Pt4Zn3Al (#139), (1 0 1) facet, Zn-terminated, with Pt, Zn, Pt and Zn beneath; DFT (r2SCAN); work function 4.53 eV
Sc6Pd7Al16 (#225), (1 1 0) facet, terminated by 2 Al, with 2 Sc beneath; DFT (r2SCAN); work function 4.02 eV
ScPdPtGa (#216), (1 0 0) facet, ScGa-terminated, with PdPt beneath; DFT (r2SCAN); work function 3.41 eV
ErZn12 (I4/mmm), (101) surface, ending in Zn over ErZn4; DFT (r2SCAN); work function 4.10 eV
NiAsSe (#198), (1 1 0) facet, terminated by 2 Se, with Ni2AsSe beneath; DFT (r2SCAN); work function 5.18 eV
SrRh5As2 (#71), (1 0 0) facet, SrRh5As2-terminated, with SrRh5As2 beneath; DFT (r2SCAN); work function 4.10 eV
La3NiPd (#12), (1 0 0) facet, La-terminated, with Pd beneath; DFT (r2SCAN); work function 2.70 eV
Sc6Se5S (#12), (0 1 0) facet, terminated by 2 Se, with 2 Sc beneath; DFT (r2SCAN); work function 2.99 eV
V6SiSb (#200), (1 1 0) facet, terminated by half a plane of V, with V beneath; DFT (r2SCAN); work function 3.93 eV
CrB-type strontium monogermanide, (0 1 0) facet, Sr-terminated, with Ge beneath; DFT (r2SCAN); work function 1.85 eV
Y5Rh2In4 (#55), (0 1 0) facet, Y-terminated, with In beneath; DFT (r2SCAN); work function 3.16 eV
Fe6Ge5 (#12), (1 1 0) facet, FeGe-terminated, with Ge beneath; DFT (r2SCAN); work function 4.46 eV
LaRh2P2 (#129), (1 0 1) facet, terminated by half a plane of La, with RhP beneath; DFT (r2SCAN); work function 2.77 eV
Ba7Ga4Sb9 (#59), (0 1 0) facet, Ba-terminated, with Sb and 2 Sb beneath; r2SCAN+rVV10; work function 2.67 eV
Mg2CoIr5B2 (#127), (1 0 0) facet, B-terminated, with Ir beneath; DFT (r2SCAN); work function 5.28 eV
Sc5SiTe4 (#87), (1 0 0) facet, Te-terminated, with Sc beneath; DFT (r2SCAN); work function 3.32 eV
stannite Cu2CdSiTe4 (I-42m), (110) surface, ending in CdSiTe2 over Te; r2SCAN+rVV10; work function 4.92 eV
La2Pt4CuSi3 (#115), (1 0 0) facet, LaPt2Si2-terminated, with LaPt2CuSi beneath; DFT (r2SCAN); work function 4.08 eV
HfZr3N4 (#221), (2 1 0) facet, HfZrN2-terminated, with Zr2N2 beneath; DFT (r2SCAN); work function 2.51 eV
La2MgIn8 (P4/mmm), (100) surface, ending in La2MgIn3 over 5 In; DFT (r2SCAN); work function 3.30 eV
MgZr2 (#166), (01-12) facet, terminated by half a plane of Mg, with Zr beneath; DFT (r2SCAN); work function 3.82 eV
Co4Al3Si (#123), (1 0 0) facet, terminated by half a plane of Co, with Al3Si beneath; DFT (r2SCAN); work function 4.51 eV
Y3Mg2Au3In (#38), (1 3 1) facet, terminated by half a plane of MgAu, with Y beneath; DFT (r2SCAN); work function 3.63 eV
YCoC (#131), (1 0 1) facet, terminated by half a plane of Co, with Y beneath; DFT (r2SCAN); work function 2.96 eV